| Formula | Symmetry | Case | Method | Mean binding energy Eb of the Na atoms [eV] | Average voltage for complete sodium deintercalation [V] | Volume expansion on Na insertion, relative to the empty host [%] | Energy above competing phases after complete Na removal [meV per atom] | Cathode specific energy vs. Na metal [Wh/kg] |
|---|---|---|---|---|---|---|---|---|
| triclinic Na8Sr3MgNi4F24 | P1 | element: Na | r2SCAN+U | 5.48 | 5.48 | 14.9 | 70 | 1012 |